We ran HSE06 (partly with r2SCAN force constants) + T-matrix and Boltzmann transport on Cu on C's site in 3C-SiC (F-43m) (charge +3, Cu relaxed off the site, like an interstitial beside a vacancy, no free-carrier scattering, 1e20 defects/cm³) (remark: the same calculation in r2SCAN missed its lab check on dopants that give free carriers; the defect's scattering is probably a little low; may not be converged in the phonon mesh; from a small supercell, whose images affect the defect strongly) and found that its lattice thermal conductivity (T = 300 K, boundary mean free path Λb = 20 nm) is 27.3 W/(m K), its lattice thermal conductivity (T = 300 K, boundary mean free path Λb = 100 nm) is 52.2 W/(m K) and its lattice thermal conductivity (T = 300 K, boundary mean free path Λb = 1000 nm) is 77.4 W/(m K).